GGA-PBE run on tetragonal Cl3Os2ReS4 (space group I4/m) finished: magnetic moment = 0.0 μB per atom
r²SCAN run on ZrTi4N4 (space group I4/m) finished: shear modulus = 139 GPa, Young's modulus = 351 GPa
r2SCAN+U run on monoclinic B2F2FeO3 (space group Cm) finished: mean atomic volume = 10 A^3/atom
r²SCAN run on rhombohedral Al3O6Sc (space group R3) finished: compression modulus = 228 GPa